* CuAsTe (Pnma): HSE06 formation energy -0.11 eV/atom